When an O atom (bonded to 2 In, 1 Ga and 1 Zn at 1.91 to 2.35 Å) in amorphous InGaZnO4 of low density (5.24 g/cm³) (defect-free, quenched sample 2) is calculated with r2SCAN (remark: such values missed their lab check; a learned potential made the glass), the quadrupole coupling C_Q of ¹⁷O is 3.62 MHz and the field-gradient asymmetry η is 0.12.